{"formula": "the reaction SiH(CH3)3* → SiH(CH3)2* + CH3* on Ru(0001) precovered with 11.8 F per nm²", "case": "1.02 nm² cell", "xc": "RPBE//rev-vdW-DF2", "remark": "only an estimate, as no saddle converged", "energy of the transition state relative to the gas-phase reactant [eV]": 3.03}